Relaxed structures from a DFT study of the gas-phase ligand exchange ScH2Br + BH3 → ScH3 + BH2Br

They can include metastable forms and fragments. Learned potentials proposed many of the starting structures.

The reactants' complex (1 B, 1 Br, 5 H and 1 Sc atoms, singlet), relaxed in ωB97X-D3(BJ):
8
pbc="F F F"
Sc -0.396 -0.503 0.855
Br 0.099 -2.714 1.742
H -0.175 -0.49 -1.188
H -1.613 0.435 1.764
B 0.401 0.599 -0.926
H 1.267 0.275 -0.071
H -0.443 1.261 -0.291
H 0.858 1.137 -1.885
